crystal	system	theory	remark	ionization energy [eV]
AuCuO₄F₂	two-dimensional (2D) nanosheet	DFT-PBEsol	-	6.6
CdSe	two-dimensional (2D) nanosheet	MS2	-	5.2
GaS	two-dimensional (2D) nanosheet, -0.5% in-plane uniaxial strain perpendicular to the shortest lattice vector	RPBE	-	6.0
PbO	two-dimensional (2D) nanosheet, under an in-plane biaxial strain of +2%	DFT (LDA)	-	4.9
SnGeS₂	two-dimensional (2D) nanosheet	DFT (LDA)	-	5.1
GeBi2Te4	sheet	PW91	doubtful	4.7
MnZnPCl	two-dimensional (2D) nanosheet	HSE03	not the ground state; doubtful	4.9
WSSe	two-dimensional (2D) nanosheet	DFT-PBEsol	doubtful	5.8